First-principles data

An O atom (bonded to 1 Ga and 3 Zn; to 1 Ga and 2 Zn without the defect; 2.78 Å from the defect) at an O vacancy (charge +2; the missing O was bonded to 1 In and 3 Zn; nearest metals Zn at 2.1 Å, In at 2.2 Å, Zn at 2.7 Å, Zn at 2.8 Å and Ga at 3.3 Å) in amorphous InGaZnO<sub>4</sub> with a low mass density of 5.53 g cm⁻³ was studied in LAK on r²SCAN geometries (remark: such values missed their lab check; a learned potential made the glass), where its quadrupole coupling C_Q of ¹⁷O equals 2.43 MHz. Within hybrid DFT (HSE06), wurtzite ZnO doped with 4.17% Ca on the cation sites (zero stress, one Zn<sub>46</sub>Ca<sub>2</sub>O<sub>48</sub> special quasirandom structure (SQS)) (remark: the same calculation in r2SCAN+rVV10 missed its lab check) is found to have an optical permittivity perpendicular to c of 3.69 and an optical permittivity along c of 3.74. A Co substitutional on B in cubic boron monoarsenide (lowest-energy configuration for each charge state) was studied in DD-r²SCAN (remark: not checked against measurements), where its lowest principal value of the elastic dipole (positive if it expands the crystal) (charge 0) equals 4.2 eV, its middle principal value of the elastic dipole (positive if it expands the crystal) (charge 0) equals 13.1 eV and its highest principal value of the elastic dipole (positive if it expands the crystal) (charge 0) equals 13.1 eV. Within G0W0 from r²SCAN + r²SCAN+rVV10 relaxation energies, a Ti substitutional on W in 2H-tungsten disulphide (P6<sub>3</sub>/mmc, #194) (remark: less sure for a partly filled d or f shell; not converged with the cell's size; not checked against measurements) is found to have a transition level above valence band (0/-1) of 0.34 eV and a transition level above valence band (-1/-2) of 0.86 eV. AlN, layered hexagonal, buckling suppressed by constraint, Ga dopant on 50% of cation sites (zero stress, one Al<sub>24</sub>Ga<sub>24</sub>N<sub>48</sub> special quasirandom structure (SQS)) was studied in DFT-PBEsol, where its lattice constant a equals 3.304 Å and its lattice constant c equals 4.429 Å. An N atom (in C10H31N5Ta; bonded to 2 C and Ta; one of 4 alike) of reacted Ta(NMe2)5 (turned into C10H31N5Ta (with H from the slab, on O)) on am-SiO<sub>2</sub> with a surface OH concentration of 4.1 per nm² (coverage = 0.69/nm2) was studied in PBEsol ΔSCF on r²SCAN+rVV10 geometries (remark: not checked against measurements; one small patch, and a learned potential made the glass; the surface is metastable, as it has a lower form; other products may be lower), where its core-level N 1s binding-energy shift (relative to N bonded to 2 C and Ta in gaseous Ta(NMe2)5, the mean over its unlike such atoms) equals -0.13 eV. Within hybrid DFT (HSE06), a C substitutional on O in zincite (zinc(II) oxide) (charge -1, spin 1/2, about C1 symmetry, nucleus: Zn with 1 C at 1.95 Å and 3 O at 1.99 to 2.03 Å, 1.95 Å from the atom with the most spin) (remark: the isotropic part lacks core polarization) is found to have an isotropic ⁶⁷Zn hyperfine coupling a of 42.8 MHz and an axial ⁶⁷Zn hyperfine coupling b (A∥ = a + 2b) of 6.30 MHz. Within r²SCAN on r²SCAN+rVV10 geometries, a surface Si atom (bonded to H, 4 Ni and Si; 0.1 Å above the adsorbate-free surface's top heavy atom; one of 2 alike) beside reacted AsH3 (split into AsH (on Ni and Si) and 2 × H (on Si)) on clean NiSi(010) (Pnma setting, b the shortest axis) (coverage = 0.89/nm2) (remark: the thin slab distorts; the surface is metastable, as it has a lower form; other products may be lower) is found to have a Bader charge of Si (ground state) of 0.86 e, a Bader charge of Si (with the core hole, counting its charge) of -0.07 e and a range of the initial-state Si 2p3/2 shifts over the like atoms (highest less lowest) of 0.09 eV. Within PBE0-D3(BJ)//ωB97X-D3(BJ), the gas-phase dissociative ionization e⁻ + HfF4(py) → HfF4⁺ + pyridine + 2 e⁻ (py: pyridine) (remark: not checked against measurements) is found to have a thermochemical threshold energy at 0 K of 14.94 eV. Ni single atom on a free-standing 1H-MoSe<sub>2</sub> monolayer with a single O-for-Se substitution in the top Se layer was studied in r²SCAN+rVV10 (remark: this method missed its lab check; the path crosses beside the opening), where its energy relative to the free atom (at the transition state for passing through) equals -1.57 eV, its energy relative to bulk Ni (at the transition state for passing through) equals 3.27 eV and its energy relative to an adatom on the pristine sheet (at the transition state for passing through) equals 1.27 eV. CHCCHCHCCHC adsorbed on the Ru (10-11) facet was studied in rev-vdW-DF2, where its net Bader charge on the adsorbate equals -1.63 e, its work function change on adsorption (one adsorbate per 0.93 nm²) equals -0.77 eV and its highest harmonic wavenumber of the adsorbate equals 3043 cm-1. The reaction H2 → H* + H* (with one H going to the surface's N) on clean TiN(100) (supercell area of 1.16 nm²) was studied in RPBE//r²SCAN+rVV10 (remark: r2SCAN+rVV10 missed its lab check on barriers), where its transition-state energy (relative to the separated reactants) equals 1.02 eV. Within DFT (r2SCAN), wurtzite AlN with Zn on 8.33% of the cation sites and Ti on 8.33% of the cation sites ((0001) film at +2% biaxial strain, one quasi-random Al40Zn4Ti4N48 cell) (remark: the same calculation in r2SCAN+rVV10 missed its lab check) is found to have an optical permittivity perpendicular to c of 4.74 and an optical permittivity along c of 5.11. A Ga atom (neighbours O at 1.81, 1.84 and 1.87 Å; nearest metal Ga at 2.80 Å; 1.69 Å from the defect) with the most spin in its sphere at an O vacancy (charge +1; the missing O was bonded to 3 Ga; nearest metals Ga at 1.7 Å, Ga at 1.9 Å, Ga at 2.3 Å, In at 3.5 Å and Ga at 3.7 Å) in amorphous In-Ga oxide (In:Ga = 1:5) was studied in HSE06 on r²SCAN geometries (remark: not checked against measurements; a learned potential made the glass; this method's Ga and In couplings were 30 to 70% too small in two measured radicals; the isotropic part lacks core polarization; this form is never the stable one in HSE06), where its isotropic ⁶⁹Ga hyperfine coupling equals 1222 MHz, its principal ⁶⁹Ga hyperfine value (smallest in size) equals 1152 MHz, its principal ⁶⁹Ga hyperfine value (middle in size) equals 1156 MHz and its principal ⁶⁹Ga hyperfine value (largest in size) equals 1357 MHz. Within scalar-relativistic Hartree-Fock, an isolated pair of neutral Cl and Nb atoms (lowest electronic state found, relative to the separate atoms) (remark: not checked against measurements) is found to have an interaction energy (2 Å apart) of -1.788 eV. Within rev-vdW-DF2, the band of the rock of CH3 bonded to Si (mixed with the antisymmetric Si-C stretch of CH3 bonded to Si; the 2nd highest in wavenumber of 3 such; 2 modes per cell) at the reacting site after the step N-H* + SiMe3Cl → N-SiMe3* + HCl on β-Si3N4(0001) with 6.0 NH2 and 6.0 NH per nm² (1.5 nm² cell) (remark: not checked against measurements; the product may have lower forms) is found to have an infrared intensity (per cell, field normal to the surface) of 3.2 km/mol. Within HSE06 + Boltzmann transport with a constant mean free path, HfAu (P4/nmm) (r2SCAN structure) (remark: the same calculation in r2SCAN missed its lab check; a component's sign depends on the scattering that is assumed) is found to have an ordinary weak-field Hall coefficient at 295 K (negative if electron-like) (field along a) of 0.913 ×10⁻¹⁰ m³/C, an ordinary weak-field Hall coefficient at 295 K (negative if electron-like) (field along c) of 1.31 ×10⁻¹⁰ m³/C and an ordinary weak-field Hall coefficient at 295 K (negative if electron-like) (averaged over directions) of 1.05 ×10⁻¹⁰ m³/C. Within RPBE ΔSCF on r²SCAN+rVV10 geometries, a C atom (bonded to 3 H and C; C-C 1.53 Å; the 3rd highest in binding energy of 3 such; one of 2 alike) of gaseous N,N'-di-tert-butylacetamidine (HtBu-amd) (single molecule in vacuum) is found to have a core-level C 1s binding energy (from the vacuum level, calibrated to one measured line) of 289.79 eV and a core-level C 1s binding-energy shift (relative to C bonded to 4 H in gaseous CH4) of -1.05 eV. Within HISS, V_O near the a-Al<sub>2</sub>O<sub>3</sub>/a-In<sub>3</sub>GaZn<sub>2</sub>O<sub>8</sub> interface (1.3 Å into the amorphous In3GaZn2O8 from interface 1, total charge +1, reaction: H in the O vacancy → the vacancy + H on a nearby anion) (remark: one path at one site in one model; not checked against measurements) is found to have a forward barrier of 1.58 eV, a reverse barrier of 1.10 eV and a reaction energy (final less initial state) of 0.49 eV. Within r²SCAN+rVV10, rutile TiO2 with 1 La for Ti and 1 Sb for Ti in 8 formula units (lowest arrangement found, stress-free, space group C2, the ideal rutile cell's axes a ≤ b) (remark: not checked against measurements; the rutile cell is partly reconstructed; functionals give different forms of the rutile cell; from finite fields, so perhaps 2-3% low) is found to have an optical permittivity along a of 5.01, an optical permittivity along b of 5.01 and an optical permittivity along c of 5.61. Within HSE06//r²SCAN+rVV10, initially adsorbate-free anatase TiO<sub>2</sub>(101) with 1.7 × 10¹⁴ O atoms/cm² replaced, 2 Br for each O (cell area 1.16 nm²) is found to have a highest occupied level of the slab's upper half (relative to vacuum) of -7.96 eV and a lowest unoccupied level of the slab's upper half (relative to vacuum) of -5.36 eV. the Cr + Zn system (two neutral atoms in free space) (vs. E<sub>cm</sub>, classical scattering on the repulsive part of V(r), lowest state found) was studied in scalar-relativistic PBE0 (remark: not checked against measurements), where its momentum-transfer cross section (at 100 eV) equals 3.51 Å², its momentum-transfer cross section (at 300 eV) equals 2.07 Å², its momentum-transfer cross section (at 1000 eV) equals 1.07 Å² and its momentum-transfer cross section (at 3000 eV) equals 0.562 Å². the gas-phase reaction Zr(vinyl)Cl3 → ZrHCl3 + C2H2 was studied in r²SCAN-D4//PBE0-D3(BJ) (remark: not checked against measurements), where its reaction enthalpy at 298 K equals 212.3 kJ/mol. Within RPBE//r²SCAN+rVV10, the reaction Si-H* + CoCp2 → Si-Co(C5H5)* + CpH (ligand exchange on a hydrogen-ended surface) on H-covered Si(100)-(2×1) at 1 ML (one H per dimer atom) (surface supercell of 1.18 nm²) (remark: not checked against measurements; its electronic state is in doubt) is found to have a reaction energy (from the separated reactants to the separated products) of 1.29 eV and a desorption energy of the gaseous product of -0.10 eV.